Calculations on Cd2SiS4 [I-42m] with HSE06 yield an E_f of -0.77 eV atom⁻¹.
With r2SCAN+rVV10, we obtain for intermetallic KIn2Bi2 [P-6m2] an E_f of -0.20 eV atom⁻¹.
Calculations on CrTi2O5 [P-1] with r2SCAN+U yield an E_f of -2.97 eV atom⁻¹.
With r2SCAN, we obtain for intermetallic Tb2Ir2Be [C2/c] an E_f of -0.82 eV atom⁻¹.